r2SCAN ΔSCF on r2SCAN+rVV10 geometries gives a Si atom (in C4H12NSi; bonded to N and 2 C, and to O of the surface) of reacted SiMe3(NMe2) (split into C4H12NSi (on Ir and O) and CH3 (on O)) on p(2×2)-O/Ir(111) (0.25 ML, fcc hollow) (areal coverage of 0.98 per square nanometer) (remark: not checked against measurements; other products may be lower) a core-level Si 2p3/2 binding-energy shift (relative to Si bonded to N and 3 C in gaseous SiMe3(NMe2), after adding the adsorbate-free surface's work function) of 1.52 eV, an initial-state part of the Si 2p3/2 shift (relative to Si bonded to N and 3 C in gaseous SiMe3(NMe2), after adding the adsorbate-free surface's work function) of 3.22 eV and a final-state (screening) part of the Si 2p3/2 shift (relative to Si bonded to N and 3 C in gaseous SiMe3(NMe2), after adding the adsorbate-free surface's work function) of -1.70 eV.